Computed values

| formula | space group | case | functional | result |
|---|---|---|---|---|
| TiNb$_{6}$Pt | Amm2 | - | r²SCAN | occupation n_3d per Ti atom 2.8; barycentre of the filled part of the Ti 3d band referenced to the Fermi energy -1.38 eV; occupation n_4d per Nb atom 4.3; barycentre of the filled part of the Nb 4d band referenced to the Fermi energy -1.78 eV; occupation n_5d per Pt atom 8.7; barycentre of the filled part of the Pt 5d band referenced to the Fermi energy -4.22 eV |
| C$_{3}$H$_{4}$Cl$_{2}$N$_{4}$O$_{4}$ | Cc | - | r2SCAN+rVV10 | electron effective mass m* 11.00 m₀ |
| dhcp La | P63/mmc | - | r²SCAN | bare Drude plasma energy 3.88 eV; lowest unscreened intraband plasma energy over electric-field directions 3.65 eV; lowest plasmon energy 9.30 eV; plasmonic FOM (−Re ε/Im ε) at 633 nm 0.76; α$_{s}$ (opaque sample) 26 %; daylight transmission at 10 nm thickness 19 % |
| V$_{2}$Mn$_{2}$Ga | Pm | - | r²SCAN | heat of formation -0.26 eV per atom |
| Li$_{4}$YNp$_{3}$S$_{8}$ | R$\bar{3}$m | - | r²SCAN | energy above hull (E$_{hull}$) 25 meV atom⁻¹; E$_{coh}$ 4.90 eV per atom; crystallographic density D$_{x}$ 5.26 g/cm^3; formation enthalpy with spin-orbit coupling -1.916 eV per atom |
| RuIr$_{2}$Zn | P4/mmm | 99Ru Mössbauer spectroscopy | r²SCAN | δ(Ru) relative to metallic Ru -0.10 mm/s; e²qQ for Ru -0.31 mm/s; principal EFG component V$_{zz}$ at the Ru site -4.04 ×10²¹ V/m²; Ru-site field-gradient asymmetry parameter 0.00 |
| CsLiSnBr$_{6}$ | P312 | - | r2SCAN+rVV10 | VB1–VB2 splitting 0.00 eV |
| C$_{12}$H$_{18}$IN | P2$_{1}$ | - | r2SCAN+rVV10 | heat of formation -0.11 eV per atom |
| ordered Hf$_{0.5}$Zr$_{1.5}$Rh | P4mm | - | r²SCAN | ε$_{1}$ at 633 nm 2.0; absorptive part ε$_{2}$ of the complex permittivity for 633 nm light 29 |
| La$_{4}$BiSb$_{2}$N$_{2}$ | C2/m | - | r2SCAN+rVV10 | lanthanum 5d density of states at the Fermi energy per eV per lanthanum atom 0.10; lanthanum 4f density of states at the Fermi energy per eV per lanthanum atom 0.023; bismuth 6s density of states at the Fermi energy per eV per bismuth atom 0.005; bismuth 6p density of states at the Fermi energy per eV per bismuth atom 0.24; antimony 5s density of states at the Fermi energy per eV per antimony atom 0.005; antimony 5p density of states at the Fermi energy per eV per antimony atom 0.38 |
| Ti$_{4}$NbS$_{8}$ | R$\bar{3}$m | - | HSE | calculated electronic band gap 0.00 eV |
| KRhZnH$_{6}$ | P312 | - | r²SCAN | occupation n_1s per H atom 1.3; centroid of the occupied H 1s PDOS (E$_{VBM}$ = 0) -3.27 eV |